Simulation summary

- a-InGaZnO$_{4}$ (cooling rate 270 K/ps), O atom (bonded to 1 Ga and 2 Zn; 3.02 Å from the defect) at interstitial H (charge +1; as a hydroxyl; nearest metals Zn at 2.4 Å, Zn at 2.5 Å, Ga at 2.6 Å, In at 2.8 Å and Zn at 2.8 Å): HSE06 on r2SCAN geometries (remark: such values missed their lab check; a learned potential made the glass; includes a lasting rearrangement of the glass) electric quadrupole coupling constant C_Q of the O-17 nucleus 5.73 MHz